Computed values

- an O vacancy near the interface of amorphous HfO2 on amorphous Al2O3, 5.5 Å into the amorphous HfO2 from interface 1, at a site bonded to 3 Hf, Fermi level at the VBM of amorphous HfO2, against O2 molecules: HISS (remark: one site in one model; not converged with the cell's size; a lower structure may be missing; not checked against measurements) formation energy (charge +2) -3.35 eV
- P42/mnm phase of SnO₂ in which iodine substitutes for 1.04% of the oxygen atoms (5.7×10²⁰ dopants per cm³), periodic array of neutral dopants, at the undoped r2SCAN lattice, site symmetry m, no spin-orbit coupling: LAK on r²SCAN geometries (remark: not checked against measurements; another form is close in energy, and other methods may prefer it) dopant scattering potential for electrons (rms matrix element times cell volume, between states 0.57 Å⁻¹ apart and 1.07 eV from the band edge) 83 eV Å³